Computed values

pyrochlore bismuth platinate | r²SCAN | strain at the best match to 4H-SiC(0001) that keeps its symmetry 16.5 % | strain at the best simple match to 4H-SiC(0001) that keeps its symmetry 16.5 % | strain at the best simple match to 4H-SiC(0001) 16.5 %
K2Cd3F8 in R-3m | r²SCAN | strain at the best match to 4H-SiC(0001) that keeps its symmetry 10.5 % | strain at the best simple match to 4H-SiC(0001) that keeps its symmetry 10.5 % | strain at the best simple match to 4H-SiC(0001) 10.5 %